Simulation summary

GGA-PBEsol gives Heusler YCu2In (Fm-3m) a ratio of the highest to the lowest resistivity by direction of 1.00, a phonon-limited resistivity at 300 K along the best direction of 16.40 μΩ cm, a resistivity at 300 K of a square wire 8 nm wide of 29.3 μΩ cm, a Drude lifetime of the electrons at 300 K of 12.1 fs, a plasma energy in PBEsol of 4.97 eV and a phonon-limited resistivity at 77 K by Ziman's formula of 3.20 μΩ cm.

r²SCAN+rVV10 predicts that rhombohedral Li4SeBr2 (R3m, No. 160) has a volume of 20.5 Å³ per atom.